Computed values

formula  symmetry  functional  result
Ru3VY2  P6_3/mmc  r2SCAN  electrons per atom (filled shells, Y 4d) 2.2; band centre from the Fermi level (filled shells, Y 4d) -2.09 eV; electrons per atom (filled shells, V 3d) 3.7; band centre from the Fermi level (filled shells, V 3d) -2.24 eV; electrons per atom (filled shells, Ru 4d) 7.4; band centre from the Fermi level (filled shells, Ru 4d) -2.26 eV
F22O2SnZr6  P6_3mc  r2SCAN+SOC  r2SCAN gap with the coupling 5.16 eV
C16H18ClN3O2  P-1  r2SCAN+rVV10  electrons per atom (filled shells, C 2p) 2.7; band centre from the valence band top (filled shells, C 2p) -5.15 eV; electrons per atom (filled shells, H 1s) 0.6; band centre from the valence band top (filled shells, H 1s) -6.35 eV; electrons per atom (filled shells, O 2p) 5.0; band centre from the valence band top (filled shells, O 2p) -4.42 eV
C13H16O3  P2_1  r2SCAN+rVV10  energy above hull 141 meV/atom; cohesive energy 4.83 eV/atom; density 1.35 g/cm³
niobium pentoxide  C2  r2SCAN+SOC  valence spin splitting 0.00 meV; conduction spin splitting 1 meV; conduction spin splitting coefficient α 0.06 eV Å
Sc2YZn2  P4/mbm  r2SCAN  volume 21.7 Å³ per atom
C18H20Li2O12  P-1  r2SCAN+rVV10  shear modulus 7.8 GPa; Young's modulus 20.3 GPa; Poisson ratio 0.30; density 1.60 g/cm³; hydrostatic bulk modulus 13.2 GPa; universal anisotropy index 11
Hf2NiPd  C2/m  r2SCAN  field gradient Vzz (Ni) 4.81 ×10²¹ V/m²; field gradient's asymmetry (Ni) 0.73; quadrupole coupling size (Ni) 18.8 MHz; highest NQR line (Ni) 10.2 MHz; field gradient Vzz (Pd) -8.44 ×10²¹ V/m²; field gradient's asymmetry (Pd) 0.74
NaBa2Ni3O6  C2/m  r2SCAN+U  magnetisation 0.070 T
BaSi2Sr3  Pmc2_1  GW (G0W0 from r2SCAN)  calculated band gap 0.64 eV
CuHgF3  P-1  r2SCAN shifted to the HSE06 gap  refractive index at long wavelengths 1.76; electronic permittivity 3.09; refractive index at 589 nm 1.80; birefringence at long wavelengths 0.224; birefringence at 589 nm 0.259; Abbe number 25
AgBaCeS3  Cmcm  HSE06  calculated least direct gap 2.81 eV